First-principles data

[TASK] oxygen vacancy (V_O) in the vicinity of the Al2O3/GaN(0001) interface, 1.7 Å from the N-face GaN (000-1) interface (interface 2) into the amorphous Al2O3, bonded to 3 Al (remark: one site in one model; a metastable level in HSE06; a lower structure may be missing; the same calculation in HSE06 missed its lab check): transition level above valence band of GaN (+2/+1) = 2.57 eV
[HSE06] vacant N site near the interface of SiO2 on both polar faces of GaN, interface 1 (SiO2 on Ga-polar GaN(0001)), 1.3 Å into the GaN (remark: one site in one model; one charge is only metastable; this method missed its lab check): transition level above valence band of GaN (-2/-3) = 4.22 eV